DFT results

| crystal | symmetry | theory | result |
|---|---|---|---|
| tetragonal ordered Mg$_{0.5}$Zn$_{0.5}$O | P4/nmm, #129 | r²SCAN | shear modulus 101 GPa; Young's modulus 255 GPa |
| LiAlS2 | I-42d | r²SCAN | calculated least direct gap 4.03 eV |